DFT results

When a N–Pt defect pair (NSi–PtSi) in Si-I (charge 0, spin 1/2, about C1 symmetry, nucleus: Si with 3 Si at 2.35 to 2.36 Å and 1 Pt at 2.37 Å, 2.37 Å from the atom with the most spin) is calculated with HSE06 (remark: this charge is never the stable one; the isotropic part lacks core polarization), the ²⁹Si isotropic hf coupling (A_xx + A_yy + A_zz)/3 is -145 MHz and the A_dip(²⁹Si) (A∥ = A_iso + 2A_dip) is -19.9 MHz.